Relaxed structures from a DFT study of SiCl4 adsorbed on Ni/Si-terminated NiSi(111) precovered with 6.9 CO per nm²

They can include metastable forms and reference structures, such as a clean host or a free molecule. Learned potentials proposed many of the starting structures, and made any amorphous part.

A slab (C8Cl4Ni42O8Si49), relaxed in rev-vdW-DF2 with the first 51 atoms held:
111
Lattice="12.2077 0 0 -3.6401 9.4845 0 0 0 27.5" pbc="T T F"
Si 10.925 0.632 6
Si 5.643 3.794 6
Si 0.36 6.955 6
Ni 10.224 2.833 6.214
Ni 4.942 5.995 6.214
Ni -0.341 9.156 6.214
Si 5.426 0.475 6.349
Si 0.144 3.637 6.349
Si 7.069 6.798 6.349
Si 1.746 1.488 6.425
Si 8.671 4.65 6.425
Si 3.389 7.811 6.425
Ni 3.874 2.291 6.56
Ni -1.409 5.453 6.56
Ni 5.516 8.614 6.56
Si 8.455 1.331 6.774
Si 3.172 4.492 6.774
Si -2.11 7.654 6.774
Ni 6.365 2.25 7.511
Ni 1.083 5.412 7.511
Ni 8.008 8.573 7.511
Ni -0.119 1.743 7.78
Ni 6.806 4.905 7.78
Ni 1.523 8.066 7.78
Si 9.998 2.662 8.517
Si 4.716 5.824 8.517
Si -0.567 8.985 8.517
Ni 2.372 1.702 8.731
Ni 9.297 4.863 8.731
Ni 4.015 8.025 8.731
Si 6.102 0.357 8.942
Si 4.499 2.505 8.866
Si 0.82 3.518 8.942
Si -0.783 5.667 8.866
Si 7.745 6.68 8.942
Si 6.142 8.828 8.866
Ni 8.229 1.16 9.077
Ni 2.947 4.321 9.077
Ni -2.336 7.483 9.077
Si 0.603 0.2 9.291
Si 7.528 3.361 9.291
Si 2.246 6.522 9.291
Ni 10.721 1.119 10.028
Ni 5.438 4.28 10.028
Ni 0.156 7.441 10.028
Ni 4.236 0.612 10.296
Ni -1.046 3.773 10.296
Ni 5.879 6.934 10.296
Si 2.147 1.531 11.033
Si 9.072 4.692 11.033
Si 3.789 7.854 11.033
Ni 8.351 6.883 11.246
Ni 6.698 0.594 11.332
Ni 1.388 3.752 11.341
Si 6.857 8.72 11.338
Si 8.855 1.391 11.368
Si 5.23 2.424 11.447
Si 3.578 4.555 11.402
Si -0.123 5.562 11.414
Si -1.701 7.686 11.416
Ni 2.021 6.324 11.532
Ni -3.213 9.478 11.54
Ni 7.351 3.208 11.642
Si -0.281 2.206 11.863
Si 6.548 5.406 11.884
Si 1.322 8.527 11.867
Ni 3.323 2.618 12.65
Ni 9.822 3.095 12.611
Ni 4.985 8.9 12.615
Ni -0.766 9.461 12.599
Ni -2.027 5.739 12.795
Ni 4.424 6.296 12.754
Ni 7.493 8.814 13.517
Ni 0.444 5.659 13.634
Si 8.189 6.639 13.582
Si 6.555 0.247 13.692
Si 0.956 0.321 13.847
Ni 6.005 2.559 13.809
Si 1.212 3.496 13.835
Si 2.451 6.66 13.804
Si 9.599 1.1 13.864
Si 8.114 3.934 13.895
Si -1.008 7.469 13.935
Si 4.268 4.292 13.972
Si 4 1.204 14.23
Ni -0.562 1.988 14.257
Ni 6.282 5.333 14.311
Si 5.712 7.58 14.29
Ni 1.067 8.467 14.298
Si -1.257 4.274 14.375
C 8.176 0.085 14.587
C 2.872 3.198 14.63
C -2.157 8.416 15.232
O 3.219 2.094 15.467
C 6.341 2.37 15.547
O 4.893 8.521 15.476
C 9.36 4.167 15.556
C -0.601 1.808 16.045
C 6.342 5.454 16.101
C 1.031 8.565 16.09
O -2.331 8.362 16.413
O 6.475 2.219 16.681
O 9.104 4.178 16.716
O -0.614 1.649 17.18
O 6.396 5.551 17.242
Cl 3.127 6.065 17.234
O 1.015 8.689 17.23
Cl -0.079 5.251 17.626
Cl 2.311 3.081 18.442
Si 1.798 5.041 18.405
Cl 1.833 5.828 20.276

A slab (C8Cl4Ni42O8Si49), relaxed in rev-vdW-DF2 with the first 51 atoms held:
111
Lattice="12.2077 0 0 -3.6401 9.4845 0 0 0 27.5" pbc="T T F"
Si 10.925 0.632 6
Si 5.643 3.794 6
Si 0.36 6.955 6
Ni 10.224 2.833 6.214
Ni 4.942 5.995 6.214
Ni -0.341 9.156 6.214
Si 5.426 0.475 6.349
Si 0.144 3.637 6.349
Si 7.069 6.798 6.349
Si 1.746 1.488 6.425
Si 8.671 4.65 6.425
Si 3.389 7.811 6.425
Ni 3.874 2.291 6.56
Ni -1.409 5.453 6.56
Ni 5.516 8.614 6.56
Si 8.455 1.331 6.774
Si 3.172 4.492 6.774
Si -2.11 7.654 6.774
Ni 6.365 2.25 7.511
Ni 1.083 5.412 7.511
Ni 8.008 8.573 7.511
Ni -0.119 1.743 7.78
Ni 6.806 4.905 7.78
Ni 1.523 8.066 7.78
Si 9.998 2.662 8.517
Si 4.716 5.824 8.517
Si -0.567 8.985 8.517
Ni 2.372 1.702 8.731
Ni 9.297 4.863 8.731
Ni 4.015 8.025 8.731
Si 6.102 0.357 8.942
Si 4.499 2.505 8.866
Si 0.82 3.518 8.942
Si -0.783 5.667 8.866
Si 7.745 6.68 8.942
Si 6.142 8.828 8.866
Ni 8.229 1.16 9.077
Ni 2.947 4.321 9.077
Ni -2.336 7.483 9.077
Si 0.603 0.2 9.291
Si 7.528 3.361 9.291
Si 2.246 6.522 9.291
Ni 10.721 1.119 10.028
Ni 5.438 4.28 10.028
Ni 0.156 7.441 10.028
Ni 4.236 0.612 10.296
Ni -1.046 3.773 10.296
Ni 5.879 6.934 10.296
Si 2.147 1.531 11.033
Si 9.072 4.692 11.033
Si 3.789 7.854 11.033
Ni 8.35 6.883 11.246
Ni 6.7 0.594 11.33
Ni 1.389 3.751 11.338
Si 6.856 8.721 11.34
Si 8.858 1.394 11.372
Si 5.235 2.423 11.443
Si 3.578 4.553 11.398
Si -0.125 5.562 11.417
Si -1.702 7.688 11.415
Ni 2.019 6.324 11.533
Ni -3.216 9.479 11.54
Ni 7.354 3.208 11.644
Si -0.283 2.208 11.863
Si 6.549 5.405 11.883
Si 1.322 8.528 11.868
Ni 3.331 2.608 12.645
Ni 9.82 3.099 12.619
Ni 4.984 8.904 12.617
Ni -0.767 9.461 12.601
Ni 4.424 6.297 12.745
Ni -2.031 5.744 12.794
Ni 7.489 8.816 13.521
Ni 0.442 5.666 13.641
Si 8.183 6.64 13.585
Si 6.551 0.251 13.691
Si 0.95 0.322 13.844
Ni 6 2.561 13.81
Si 1.209 3.502 13.811
Si 2.455 6.661 13.804
Si 9.601 1.103 13.876
Si 8.108 3.939 13.901
Si -1.013 7.473 13.935
Si 4.266 4.29 13.955
Si 3.989 1.203 14.245
Ni -0.559 1.998 14.257
Ni 6.27 5.334 14.307
Si 5.706 7.581 14.291
Ni 1.067 8.464 14.295
Si -1.263 4.287 14.381
C 8.172 0.086 14.586
C 2.867 3.198 14.608
C -2.162 8.42 15.231
O 3.203 2.11 15.47
C 6.338 2.364 15.547
O 4.885 8.523 15.475
C 9.354 4.189 15.566
C -0.509 1.889 16.05
C 6.262 5.437 16.099
C 1.062 8.473 16.09
O -2.338 8.367 16.411
O 6.479 2.208 16.68
O 9.094 4.219 16.724
O -0.433 1.81 17.19
Cl 2.605 5.245 17.193
O 6.247 5.511 17.243
O 1.073 8.5 17.236
Cl 4.069 7.74 18.83
Si 3.056 5.993 19.052
Cl 4.204 4.636 20.037
Cl 1.324 6.306 20.066

A slab (C8Cl4Ni42O8Si49), relaxed in rev-vdW-DF2 with the first 51 atoms held:
111
Lattice="12.2077 0 0 -3.6401 9.4845 0 0 0 27.5" pbc="T T F"
Si 10.925 0.632 6
Si 5.643 3.794 6
Si 0.36 6.955 6
Ni 10.224 2.833 6.214
Ni 4.942 5.995 6.214
Ni -0.341 9.156 6.214
Si 5.426 0.475 6.349
Si 0.144 3.637 6.349
Si 7.069 6.798 6.349
Si 1.746 1.488 6.425
Si 8.671 4.65 6.425
Si 3.389 7.811 6.425
Ni 3.874 2.291 6.56
Ni -1.409 5.453 6.56
Ni 5.516 8.614 6.56
Si 8.455 1.331 6.774
Si 3.172 4.492 6.774
Si -2.11 7.654 6.774
Ni 6.365 2.25 7.511
Ni 1.083 5.412 7.511
Ni 8.008 8.573 7.511
Ni -0.119 1.743 7.78
Ni 6.806 4.905 7.78
Ni 1.523 8.066 7.78
Si 9.998 2.662 8.517
Si 4.716 5.824 8.517
Si -0.567 8.985 8.517
Ni 2.372 1.702 8.731
Ni 9.297 4.863 8.731
Ni 4.015 8.025 8.731
Si 6.102 0.357 8.942
Si 4.499 2.505 8.866
Si 0.82 3.518 8.942
Si -0.783 5.667 8.866
Si 7.745 6.68 8.942
Si 6.142 8.828 8.866
Ni 8.229 1.16 9.077
Ni 2.947 4.321 9.077
Ni -2.336 7.483 9.077
Si 0.603 0.2 9.291
Si 7.528 3.361 9.291
Si 2.246 6.522 9.291
Ni 10.721 1.119 10.028
Ni 5.438 4.28 10.028
Ni 0.156 7.441 10.028
Ni 4.236 0.612 10.296
Ni -1.046 3.773 10.296
Ni 5.879 6.934 10.296
Si 2.147 1.531 11.033
Si 9.072 4.692 11.033
Si 3.789 7.854 11.033
Ni 8.352 6.883 11.246
Ni 6.698 0.594 11.331
Ni 1.388 3.752 11.342
Si 6.857 8.72 11.338
Si 8.855 1.391 11.368
Si 5.231 2.424 11.447
Si 3.578 4.554 11.402
Si -0.123 5.562 11.414
Si -1.701 7.686 11.416
Ni 2.021 6.323 11.531
Ni -3.213 9.478 11.54
Ni 7.352 3.208 11.642
Si -0.281 2.206 11.863
Si 6.549 5.406 11.883
Si 1.322 8.527 11.867
Ni 3.323 2.617 12.65
Ni 9.822 3.095 12.611
Ni 4.985 8.9 12.615
Ni -0.765 9.46 12.6
Ni -2.027 5.739 12.795
Ni 4.425 6.295 12.754
Ni 7.493 8.814 13.517
Ni 0.444 5.658 13.634
Si 8.19 6.639 13.582
Si 6.554 0.248 13.692
Si 0.956 0.32 13.848
Ni 6.005 2.56 13.809
Si 1.212 3.495 13.835
Si 2.451 6.659 13.804
Si 9.599 1.1 13.864
Si 8.114 3.934 13.895
Si -1.007 7.469 13.936
Si 4.269 4.292 13.972
Si 4 1.203 14.231
Ni -0.562 1.987 14.257
Ni 6.282 5.333 14.311
Si 5.711 7.58 14.289
Ni 1.068 8.466 14.298
Si -1.257 4.274 14.375
C 8.175 0.085 14.587
C 2.873 3.198 14.629
C -2.155 8.416 15.232
O 3.22 2.094 15.468
C 6.341 2.371 15.547
O 4.892 8.521 15.476
C 9.36 4.167 15.556
C -0.606 1.804 16.044
C 6.344 5.458 16.1
C 1.041 8.554 16.091
O -2.328 8.363 16.414
O 6.475 2.221 16.682
O 9.104 4.177 16.716
O -0.623 1.642 17.179
O 6.402 5.558 17.241
Cl 3.127 6.032 17.233
O 1.033 8.667 17.232
Cl -0.082 5.239 17.635
Cl 2.296 3.055 18.45
Si 1.795 5.018 18.41
Cl 1.84 5.809 20.279
